Q: What does r2SCAN ΔSCF give for the metal atom (of those within 4 Å) whose 1s level changes most at an O vacancy (charge +2) in non-crystalline In–Ga–Zn oxide with [In]:[Ga]:[Zn] = 3:2:1 (remark: not checked against measurements; a learned potential made the glass; without the cell's charged background, about 0.2 eV higher per unit of positive charge; some sites include a lasting rearrangement of the glass)?
A: The Ga 2p core-level shift (CLS) averaged over 9 Ga sites and referenced to the mean Ga binding energy in the defect-free film is 0.33 eV, the ΔEB(Ga 2p) relative to the Ga average in the defect-free film (minimum of 9 Ga sites) is -0.67 eV and the Ga 2p core-level shift (CLS) from the mean Ga 2p BE of the defect-free film, maximum across the 9 sites that are Ga is 0.85 eV.

Task: estimate the HSE06 ΔSCF on r2SCAN geometries result for Be on Ga's site next to a vacancy of As in zinc-blende GaAs (space group F-43m) (charge +2, atom: Ga with 3 As at 2.39 to 2.40 Å, 3.0 Å from the defect) (remark: such values missed their lab check, which had only other elements; one k-point can split like atoms by about 0.3 eV).
Answer: Ga 2p core-electron binding energy shift (ΔCEBE) relative to the pristine lattice 1.03 eV